Computed values

At the transition-state theory on PBE0-D3(BJ) level, the gas-phase reaction Ge(OMe)4 + NH3 → Ge(NH2)(OMe)3 + MeOH (remark: not checked against measurements; the barrier from the reactants' complex may be much higher) shows a log10 of the effective first-order rate constant in s⁻¹ for 100 Pa of coreactant at 200 °C of -4.8, a log10 of the effective first-order rate constant in s⁻¹ for 100 Pa of coreactant at 300 °C of -3.6 and a log10 of the effective first-order rate constant in s⁻¹ for 100 Pa of coreactant at 400 °C of -2.6.
According to transition-state theory on ωB97M(2)//PBE0-D3(BJ), the gas-phase reaction Ta(NtBu)(NEt2)3 + H2O → Ta(NtBu)(NEt2)2(OH) + HNEt2 (remark: not checked against measurements; the reactants first form a complex; the barrier from the reactants' complex may be much higher) has a log10 of the effective first-order rate constant in s⁻¹ for 100 Pa of coreactant at 200 °C of 1.8, a log10 of the effective first-order rate constant in s⁻¹ for 100 Pa of coreactant at 300 °C of 1.8 and a log10 of the effective first-order rate constant in s⁻¹ for 100 Pa of coreactant at 400 °C of 1.8.
According to transition-state theory on r2SCAN-D4//PBE0-D3(BJ), the gas-phase reaction Ir(iPr-amd)3 + H2O → Ir(OH)(iPr-amd)2 + HiPr-amd (iPr-amd: N,N'-diisopropylacetamidinato) (remark: not checked against measurements; the saddle lies below the separated products; the barrier from the reactants' complex may be much higher) has a log10 of the effective first-order rate constant in s⁻¹ for 100 Pa of coreactant at 200 °C of -6.4, a log10 of the effective first-order rate constant in s⁻¹ for 100 Pa of coreactant at 300 °C of -4.9 and a log10 of the effective first-order rate constant in s⁻¹ for 100 Pa of coreactant at 400 °C of -3.9.
According to transition-state theory on CCSD(T)//PBE0-D3(BJ), the gas-phase reaction Ir(allyl)(C2H4)2 + NH3 → Ir(NH2)(C2H4)2 + propene (remark: not checked against measurements; the barrier from the reactants' complex may be much higher) has a log10 of the effective first-order rate constant in s⁻¹ for 100 Pa of coreactant at 200 °C of -11.9, a log10 of the effective first-order rate constant in s⁻¹ for 100 Pa of coreactant at 300 °C of -9.5 and a log10 of the effective first-order rate constant in s⁻¹ for 100 Pa of coreactant at 400 °C of -7.8.
According to transition-state theory on CCSD(T)//PBE0-D3(BJ), the gas-phase reaction BiCl3 + H2O → BiCl2(OH) + HCl (remark: not checked against measurements; the saddle lies below the separated products; the barrier from the reactants' complex may be much higher) has a log10 of the effective first-order rate constant in s⁻¹ for 100 Pa of coreactant at 200 °C of -1.6, a log10 of the effective first-order rate constant in s⁻¹ for 100 Pa of coreactant at 300 °C of -0.8 and a log10 of the effective first-order rate constant in s⁻¹ for 100 Pa of coreactant at 400 °C of -0.3.
According to transition-state theory on PBE0-D3(BJ), the gas-phase reaction Mo(OEt)6 + H2O → Mo(OH)(OEt)5 + EtOH (remark: not checked against measurements; the barrier from the reactants' complex may be much higher) has a log10 of the effective first-order rate constant in s⁻¹ for 100 Pa of coreactant at 200 °C of -5.8, a log10 of the effective first-order rate constant in s⁻¹ for 100 Pa of coreactant at 300 °C of -4.5 and a log10 of the effective first-order rate constant in s⁻¹ for 100 Pa of coreactant at 400 °C of -3.6.
At the transition-state theory on r2SCAN-D4//PBE0-D3(BJ) level, the gas-phase reaction PH2(tBu) + NH3 → PH2(NH2) + isobutane (remark: not checked against measurements; the barrier from the reactants' complex may be much higher) shows a log10 of the effective first-order rate constant in s⁻¹ for 100 Pa of coreactant at 200 °C of -27.0, a log10 of the effective first-order rate constant in s⁻¹ for 100 Pa of coreactant at 300 °C of -21.9 and a log10 of the effective first-order rate constant in s⁻¹ for 100 Pa of coreactant at 400 °C of -18.2.
According to transition-state theory on CCSD(T)//PBE0-D3(BJ), the gas-phase reaction Zr(MeCp)2Me(OMe) + H2O → Zr(MeCp)Me(OH)(OMe) + MeCpH (remark: not checked against measurements; the barrier from the reactants' complex may be much higher) has a log10 of the effective first-order rate constant in s⁻¹ for 100 Pa of coreactant at 200 °C of -8.4, a log10 of the effective first-order rate constant in s⁻¹ for 100 Pa of coreactant at 300 °C of -6.5 and a log10 of the effective first-order rate constant in s⁻¹ for 100 Pa of coreactant at 400 °C of -5.2.
According to transition-state theory on PBE0-D3(BJ), the gas-phase reaction MgCp2 + HF → MgCpF + CpH (remark: not checked against measurements; the saddle lies below the separated products; the reactants first form a complex; the barrier from the reactants' complex may be much higher) has a log10 of the effective first-order rate constant in s⁻¹ for 100 Pa of coreactant at 200 °C of 6.6, a log10 of the effective first-order rate constant in s⁻¹ for 100 Pa of coreactant at 300 °C of 6.0 and a log10 of the effective first-order rate constant in s⁻¹ for 100 Pa of coreactant at 400 °C of 5.6.
According to transition-state theory on CCSD(T)//ωB97M-V, the gas-phase reaction ZnCl2 + H2O → ZnCl(OH) + HCl (remark: not checked against measurements; the saddle lies below the separated products; the barrier from the reactants' complex may be much higher) has a log10 of the effective first-order rate constant in s⁻¹ for 100 Pa of coreactant at 200 °C of -1.7, a log10 of the effective first-order rate constant in s⁻¹ for 100 Pa of coreactant at 300 °C of -0.6 and a log10 of the effective first-order rate constant in s⁻¹ for 100 Pa of coreactant at 400 °C of 0.1.
At the transition-state theory on r2SCAN-D4//PBE0-D3(BJ) level, the gas-phase reaction Al(NEtMe)3 + H2O → Al(NEtMe)2(OH) + HNEtMe (remark: not checked against measurements; the saddle lies below the separated products; the reactants first form a complex; the barrier from the reactants' complex may be much higher) shows a log10 of the effective first-order rate constant in s⁻¹ for 100 Pa of coreactant at 400 °C of 6.3.
According to transition-state theory on PBE0-D3(BJ), the gas-phase reaction SiH3(NMe2) + H2O → SiH2(NMe2)(OH) + H2 (remark: not checked against measurements; the barrier from the reactants' complex may be much higher) has a log10 of the effective first-order rate constant in s⁻¹ for 100 Pa of coreactant at 200 °C of -11.0, a log10 of the effective first-order rate constant in s⁻¹ for 100 Pa of coreactant at 300 °C of -8.8 and a log10 of the effective first-order rate constant in s⁻¹ for 100 Pa of coreactant at 400 °C of -7.1.
According to transition-state theory on PBE0-D3(BJ), the gas-phase reaction Mn(iPr-amd)2 + NH3 → Mn(NH2)(iPr-amd) + HiPr-amd (iPr-amd: N,N'-diisopropylacetamidinato) (remark: not checked against measurements; the saddle lies below the separated products; the reactants first form a complex; the barrier from the reactants' complex may be much higher) has a log10 of the effective first-order rate constant in s⁻¹ for 100 Pa of coreactant at 200 °C of -0.4, a log10 of the effective first-order rate constant in s⁻¹ for 100 Pa of coreactant at 300 °C of 1.4 and a log10 of the effective first-order rate constant in s⁻¹ for 100 Pa of coreactant at 400 °C of 2.7.
At the transition-state theory on ωB97M(2)//PBE0-D3(BJ) level, the gas-phase reaction Ti(NMe2)4 + H2O → Ti(NMe2)3(OH) + HNMe2 (remark: not checked against measurements; the barrier from the reactants' complex may be much higher) shows a log10 of the effective first-order rate constant in s⁻¹ for 100 Pa of coreactant at 200 °C of 1.4, a log10 of the effective first-order rate constant in s⁻¹ for 100 Pa of coreactant at 300 °C of 1.5 and a log10 of the effective first-order rate constant in s⁻¹ for 100 Pa of coreactant at 400 °C of 1.6.
According to transition-state theory on ωB97M(2)//PBE0-D3(BJ), the gas-phase reaction Fe(iPr-amd)3 + H2O → Fe(OH)(iPr-amd)2 + HiPr-amd (iPr-amd: N,N'-diisopropylacetamidinato) (remark: not checked against measurements; a ground state's spin is unsure; the barrier from the reactants' complex may be much higher) has a log10 of the effective first-order rate constant in s⁻¹ for 100 Pa of coreactant at 200 °C of -3.2, a log10 of the effective first-order rate constant in s⁻¹ for 100 Pa of coreactant at 300 °C of -2.4 and a log10 of the effective first-order rate constant in s⁻¹ for 100 Pa of coreactant at 400 °C of -1.9.
According to transition-state theory on PBE0-D3(BJ), the gas-phase reaction WMe6 + H2O → WMe5(OH) + CH4 (remark: not checked against measurements; the barrier from the reactants' complex may be much higher) has a log10 of the effective first-order rate constant in s⁻¹ for 100 Pa of coreactant at 200 °C of -3.2, a log10 of the effective first-order rate constant in s⁻¹ for 100 Pa of coreactant at 300 °C of -2.3 and a log10 of the effective first-order rate constant in s⁻¹ for 100 Pa of coreactant at 400 °C of -1.7.
At the transition-state theory on ωB97M(2)//PBE0-D3(BJ) level, the gas-phase reaction Zn(OEt)2 + H2S → Zn(OEt)(SH) + EtOH (remark: not checked against measurements; the reactants first form a complex; the barrier from the reactants' complex may be much higher) shows a log10 of the effective first-order rate constant in s⁻¹ for 100 Pa of coreactant at 200 °C of 3.7, a log10 of the effective first-order rate constant in s⁻¹ for 100 Pa of coreactant at 300 °C of 3.4 and a log10 of the effective first-order rate constant in s⁻¹ for 100 Pa of coreactant at 400 °C of 3.3.
According to transition-state theory on ωB97M-V//PBE0-D3(BJ), the gas-phase reaction Mo(OtBu)6 + NH3 → Mo(NH2)(OtBu)5 + tBuOH (remark: not checked against measurements; the barrier from the reactants' complex may be much higher) has a log10 of the effective first-order rate constant in s⁻¹ for 100 Pa of coreactant at 200 °C of -19.8, a log10 of the effective first-order rate constant in s⁻¹ for 100 Pa of coreactant at 300 °C of -16.2 and a log10 of the effective first-order rate constant in s⁻¹ for 100 Pa of coreactant at 400 °C of -13.6.
At the transition-state theory on ωB97M(2)//PBE0-D3(BJ) level, the gas-phase reaction Y(OiPr)3 + NH3 → Y(NH2)(OiPr)2 + iPrOH (remark: not checked against measurements; the saddle lies below the separated products; the reactants first form a complex; the barrier from the reactants' complex may be much higher) shows a log10 of the effective first-order rate constant in s⁻¹ for 100 Pa of coreactant at 200 °C of -1.1, a log10 of the effective first-order rate constant in s⁻¹ for 100 Pa of coreactant at 300 °C of 0.6 and a log10 of the effective first-order rate constant in s⁻¹ for 100 Pa of coreactant at 400 °C of 1.7.
At the transition-state theory on ωB97M-V//PBE0-D3(BJ) level, the gas-phase reaction InMe2(OiPr) + H2O → InMe(OH)(OiPr) + CH4 (remark: not checked against measurements; the barrier from the reactants' complex may be much higher) shows a log10 of the effective first-order rate constant in s⁻¹ for 100 Pa of coreactant at 200 °C of -4.6, a log10 of the effective first-order rate constant in s⁻¹ for 100 Pa of coreactant at 300 °C of -3.4 and a log10 of the effective first-order rate constant in s⁻¹ for 100 Pa of coreactant at 400 °C of -2.6.
According to transition-state theory on PBE0-D3(BJ), the gas-phase reaction HfCp2Me2 + H2O → HfCp2Me(OH) + CH4 (remark: not checked against measurements; the barrier from the reactants' complex may be much higher) has a log10 of the effective first-order rate constant in s⁻¹ for 100 Pa of coreactant at 200 °C of -2.5, a log10 of the effective first-order rate constant in s⁻¹ for 100 Pa of coreactant at 300 °C of -1.8 and a log10 of the effective first-order rate constant in s⁻¹ for 100 Pa of coreactant at 400 °C of -1.3.
According to transition-state theory on ωB97M(2)//PBE0-D3(BJ), the gas-phase reaction AlMeCl2 + HF → AlFCl2 + CH4 (remark: not checked against measurements; the reactants first form a complex; the barrier from the reactants' complex may be much higher) has a log10 of the effective first-order rate constant in s⁻¹ for 100 Pa of coreactant at 200 °C of 3.9, a log10 of the effective first-order rate constant in s⁻¹ for 100 Pa of coreactant at 300 °C of 3.7 and a log10 of the effective first-order rate constant in s⁻¹ for 100 Pa of coreactant at 400 °C of 3.6.
At the transition-state theory on CCSD(T)//PBE0-D3(BJ) level, the gas-phase reaction Rh(MeCp)(cod) + NH3 → Rh(NH2)(cod) + MeCpH (cod: 1,5-cyclooctadiene) (remark: not checked against measurements; the saddle lies below the separated products; the barrier from the reactants' complex may be much higher) shows a log10 of the effective first-order rate constant in s⁻¹ for 100 Pa of coreactant at 200 °C of -15.4, a log10 of the effective first-order rate constant in s⁻¹ for 100 Pa of coreactant at 300 °C of -12.3 and a log10 of the effective first-order rate constant in s⁻¹ for 100 Pa of coreactant at 400 °C of -10.2.
At the transition-state theory on ωB97M-V//PBE0-D3(BJ) level, the gas-phase reaction AlH3 + HF → AlH2F + H2 (remark: not checked against measurements; the reactants first form a complex; the barrier from the reactants' complex may be much higher) shows a log10 of the effective first-order rate constant in s⁻¹ for 100 Pa of coreactant at 300 °C of 6.8 and a log10 of the effective first-order rate constant in s⁻¹ for 100 Pa of coreactant at 400 °C of 6.4.
At the transition-state theory on CCSD(T)//PBE0-D3(BJ) level, the gas-phase reaction SiH2Me2 + H2O → SiH2Me(OH) + CH4 (remark: not checked against measurements; the barrier from the reactants' complex may be much higher) shows a log10 of the effective first-order rate constant in s⁻¹ for 100 Pa of coreactant at 200 °C of -19.0, a log10 of the effective first-order rate constant in s⁻¹ for 100 Pa of coreactant at 300 °C of -15.2 and a log10 of the effective first-order rate constant in s⁻¹ for 100 Pa of coreactant at 400 °C of -12.5.
According to transition-state theory on PBE0-D3(BJ), the gas-phase reaction Rh(EtCp)(CO)2 + H2 → RhH(CO)2 + EtCpH (remark: not checked against measurements; the saddle lies below the separated products; oxidative addition wasn't searched) has a log10 of the effective first-order rate constant in s⁻¹ for 100 Pa of coreactant at 200 °C of -11.1, a log10 of the effective first-order rate constant in s⁻¹ for 100 Pa of coreactant at 300 °C of -8.5 and a log10 of the effective first-order rate constant in s⁻¹ for 100 Pa of coreactant at 400 °C of -6.6.
According to transition-state theory on PBE0-D3(BJ), the gas-phase reaction AsH2(tBu) + H2O → AsH2(OH) + isobutane (remark: not checked against measurements; the barrier from the reactants' complex may be much higher) has a log10 of the effective first-order rate constant in s⁻¹ for 100 Pa of coreactant at 200 °C of -25.2, a log10 of the effective first-order rate constant in s⁻¹ for 100 Pa of coreactant at 300 °C of -20.3 and a log10 of the effective first-order rate constant in s⁻¹ for 100 Pa of coreactant at 400 °C of -16.9.
At the transition-state theory on PBE0-D3(BJ) level, the gas-phase reaction Sn(OMe)4 + HF → SnF(OMe)3 + MeOH (remark: not checked against measurements; the saddle lies below the separated products; the reactants first form a complex; the barrier from the reactants' complex may be much higher) shows a log10 of the effective first-order rate constant in s⁻¹ for 100 Pa of coreactant at 200 °C of 6.6, a log10 of the effective first-order rate constant in s⁻¹ for 100 Pa of coreactant at 300 °C of 6.0 and a log10 of the effective first-order rate constant in s⁻¹ for 100 Pa of coreactant at 400 °C of 5.5.
According to transition-state theory on ωB97M(2)//PBE0-D3(BJ), the gas-phase reaction SiH2Me2 + HF → SiH2MeF + CH4 (remark: not checked against measurements; the barrier from the reactants' complex may be much higher) has a log10 of the effective first-order rate constant in s⁻¹ for 100 Pa of coreactant at 200 °C of -13.5, a log10 of the effective first-order rate constant in s⁻¹ for 100 Pa of coreactant at 300 °C of -10.6 and a log10 of the effective first-order rate constant in s⁻¹ for 100 Pa of coreactant at 400 °C of -8.5.
According to transition-state theory on r2SCAN-D4//PBE0-D3(BJ), the gas-phase reaction Si(OMe)4 + HF → SiF(OMe)3 + MeOH (remark: not checked against measurements; the barrier from the reactants' complex may be much higher) has a log10 of the effective first-order rate constant in s⁻¹ for 100 Pa of coreactant at 200 °C of -2.4, a log10 of the effective first-order rate constant in s⁻¹ for 100 Pa of coreactant at 300 °C of -1.5 and a log10 of the effective first-order rate constant in s⁻¹ for 100 Pa of coreactant at 400 °C of -0.9.
At the transition-state theory on CCSD(T)//PBE0-D3(BJ) level, the gas-phase reaction Sn(iPr)(NMe2)3 + NH3 → Sn(iPr)(NH2)(NMe2)2 + HNMe2 (remark: not checked against measurements; the barrier from the reactants' complex may be much higher) shows a log10 of the effective first-order rate constant in s⁻¹ for 100 Pa of coreactant at 200 °C of -3.8, a log10 of the effective first-order rate constant in s⁻¹ for 100 Pa of coreactant at 300 °C of -2.7 and a log10 of the effective first-order rate constant in s⁻¹ for 100 Pa of coreactant at 400 °C of -1.8.
At the transition-state theory on r2SCAN-D4//PBE0-D3(BJ) level, the gas-phase reaction La(NMe2)3 + NH3 → La(NH2)(NMe2)2 + HNMe2 (remark: not checked against measurements; the saddle lies below the separated products; the reactants first form a complex; the barrier from the reactants' complex may be much higher) shows a log10 of the effective first-order rate constant in s⁻¹ for 100 Pa of coreactant at 300 °C of 6.3 and a log10 of the effective first-order rate constant in s⁻¹ for 100 Pa of coreactant at 400 °C of 5.8.